1. BaAsF (Cmcm), +2% biaxial strain in the (001) plane: SG4 cell volume per atom 23.9 Å³ per atom